With HSE06, we obtain for CaIrO3-type MgSiO3 a calculated largest spacing between adjacent energy levels near the Fermi level of 7.098 eV and a calculated energy gap between occupied and unoccupied states of 7.098 eV. When MgSiO3 (enstatite, Pbca) is measured, the band gap is 8.8 eV (300 K, normal-incidence specular reflectance).